Simulation summary

Formula; System; Method; Remark; Core-level Ru 3d5/2 binding-energy shift (relative to Ru bonded to 10 C in gaseous Ru(C6H6)(chd), after adding the adsorbate-free surface's work function) [eV]
clean RuAl(110); Ru atom (bonded to 6 C, and to Al of the surface) of intact adsorbed (benzene)(1,3-cyclohexadiene)ruthenium, coverage = 1.00/nm2; RPBE ΔSCF on r²SCAN+rVV10 geometries; "not checked against measurements; partly dissociated, with a bond stretched by over 18%; at best metastable, as a reacted form is lower; less sure for a transition metal in a compound"; -0.65